{"formula": "the gas-phase reaction BF3(AsH3) → BF3 + AsH3", "xc": "PBE0-D3(BJ)", "remark": "a ligand is only loosely held", "initial-state B-As bond length for the ligand that is lost [Å]": 3.145, "total bond order to the leaving ligand (Wiberg-Mayer analysis)": 0.10, "Bader charge of the leaving ligand in the reactant [e]": 0.05, "non-ZPE-corrected dissociation energy to fragments in their unrelaxed geometries [kJ mol⁻¹]": 15}